First-principles data

| Formula | System | Functional | Quadrupole coupling eQVzz/h of ⁴³Ca [MHz] | Net spin on the atom (in its Voronoi cell) [electrons] |
|---|---|---|---|---|
| 2H-AlN | Ca–vacancy complex (Ca_Al–V_N), charge +1, spin 1/2, about Cs symmetry, nucleus: Ca with 4 N at 2.19 to 2.87 Å, part of the defect, 3.11 Å from the atom with the most spin | r2SCAN on HSE06 geometries | -2.62 | 0.161 |